- LaCo2Ni3 (Pmma): r²SCAN mean Bader basin volume (La) 19.5 Å³, mean Bader basin volume (Co) 12.6 Å³, mean Bader basin volume (Ni) 13.9 Å³
- Nb3V3Sb2 (R32): r²SCAN states at Fermi level with spin-orbit coupling 0.42 per eV per atom
- Fe3Co (Cmmm): r²SCAN width of hyperbolic range 0.00 eV, mean interband ε2 from 800 to 2500 nm 26
- MnH2Te2 (C2/m): r2SCAN+rVV10 states at Fermi level with spin-orbit coupling 0.23 per eV per atom
- ScMnPd2 (P4/mmm): r²SCAN net moment 0.00 μB per atom
- Hf2GaGe3 (Amm2): r²SCAN elastic constant (C11) 237 GPa, elastic constant (C12) 100 GPa, elastic constant (C13) 70.6 GPa, elastic constant (C22) 226 GPa, elastic constant (C23) 65.4 GPa, elastic constant (C33) 179 GPa
- Y2MgAl3 (P63/mmc): r²SCAN colour CIELAB (L*) 80, colour CIELAB (a*) 0.00, colour CIELAB (b*) 1, colour CIELAB (C*) 1
- V4Cr3Ni (Pmmm): r²SCAN colour CIELAB (L*) 78, colour CIELAB (a*) 0.00, colour CIELAB (b*) -5, colour CIELAB (C*) 5
- FeIn2TeSe3 (P1): HSE calculated least direct gap 1.99 eV, calculated band gap with spin-orbit coupling 1.98 eV
- PaRh2Pt (P4/mmm): r²SCAN mean Bader charge (Pa) 1.72 e, mean Bader charge (Rh) -0.44 e, mean Bader charge (Pt) -0.84 e
- PuAgCd (P-6m2): r²SCAN absorption of a small sphere in water (400 to 700 nm) 15 μm²/μm³, absorption of a small sphere in water (700 to 1350 nm) 5.0 μm²/μm³
- Sr3Al2ZrO9 (P-3m1): r²SCAN permittivity at 633 nm (ε1) 1.4, permittivity at 633 nm (ε2) 0.52
- SrAu6Ge4 (I-42m): r²SCAN states at the Fermi level 0.24 per eV per atom
- Ir2ZrIn (Pmmm): r²SCAN nearest neighbours (Ir–Zr) 2.83 Å, nearest neighbours (Ir–In) 2.84 Å
- KLiY2Cl8 (P2/m): r2SCAN+rVV10 hole mass (at 13° from the normal to the ab plane) 3.5 m_e, hole mass (across that direction) 13 m_e
- MgGaCrS4 (Imma): HSE calculated least direct gap 2.34 eV
- Ta2VO6 (P42/mnm): r2SCAN+U Curie Weiss temperature -42 K
- Rb2TiTeSe2 (Cmcm): r2SCAN+rVV10 quadrupole coupling size (Ti) 14.7 MHz, highest NQR line (Ti) 3.00 MHz, field gradient Vzz (Te) 3.18 ×10²¹ V/m², field gradient's asymmetry (Te) 0.16, field gradient Vzz (Se) 4.40 ×10²¹ V/m², field gradient's asymmetry (Se) 0.98
- K2BiUO6 (P4/m): r²SCAN field gradient Vzz (K) 1.08 ×10²¹ V/m², field gradient's asymmetry (K) 0.01, quadrupole coupling size (K) 1.57 MHz, highest NQR line (K) 0.787 MHz
- Ta2Rh9Cu (P4/mmm): r²SCAN unscreened plasma energy of free electrons 4.88 eV, least unscreened plasma energy over polarisations 4.08 eV, lowest plasmon 10.04 eV, plasmonic quality −ε1/ε2 at 633 nm 0.18, sunlight absorbed by an opaque piece 32 %, daylight through a 10 nm film 14 %
- FePd7 (Fm-3m): r²SCAN elastic constant (C11) 239 GPa, elastic constant (C12) 160 GPa, elastic constant (C44) 83.6 GPa
- MgFeScO4 (Imma): r2SCAN+U field gradient Vzz (Sc) -0.70 ×10²¹ V/m², field gradient's asymmetry (Sc) 0.39, quadrupole coupling size (Sc) 3.73 MHz, highest NQR line (Sc) 0.786 MHz
- Y3Ga2Si2 (C2/m): r²SCAN resistivity times mean free path along worst axis 41.6 ×10⁻¹⁶ Ω m²
- V3AsN (Cmcm): r²SCAN states at the Fermi level 0.60 per eV per atom